compound & space group & case & method & remark & E_m (3D) [eV] & highest transition-state energy among the impurity hops, referenced to the ground-state impurity–vacancy complex [eV] & binding energy of the solute–vacancy pair (positive values mean binding) [eV] \\
\hline
molybdenum & Im-3m & vacancy-mediated bismuth diffusion, on the Mo sublattice, in a pair with one Mo vacancy & r2SCAN meta-GGA & not checked against measurements & 1.98 & 0.40 & 1.06 \\